Simulation summary

PBEsol run on titanium carbide (Ti2C) [Pbcn] finished: e-ph coupling constant = 0.448, electronic mean free path ℓ at room temperature = 2.696 nm
PBEsol run on ordered Zr0.25Ti0.75C [Pm-3m] finished: e-ph coupling constant = 0.205, electronic mean free path ℓ at room temperature = 17.47 nm